LAK on r²SCAN geometries run on a-In–Ga–Zn–O with cation ratio In:Ga:Zn = 10:1:1, O atom (bonded to 2 In and 2 Zn; 3.43 Å from the defect) at an O vacancy (charge 0; the missing O was bonded to 4 In; nearest metals In at 1.7 Å, In at 2.0 Å, In at 2.5 Å, In at 2.9 Å and Zn at 3.7 Å) (remark: such values missed their lab check; a learned potential made the glass) finished: quadrupole coupling C_Q of ¹⁷O = 1.64 MHz
optB88-vdW//rev-vdW-DF2 run on reaction Co(iPr-dad)2* → Co(CH3CH(CH3)NCHCNCH(CH3)CH3)(iPr-dad)* + H* on Co/Si-terminated CoSi(100) precovered with 5.1 Cl per nm², 1.56 nm² cell, iPr-dad: 1,4-diisopropyl-1,4-diazabutadiene (remark: the same calculation in rev-vdW-DF2 missed its lab check on clean surfaces' barriers; the barrier may be far too high, as the path may not begin at the reactant's lowest pose; it binds differently on the clean surface) finished: energy of the transition state less that on the clean surface, both relative to the gas = -0.03 eV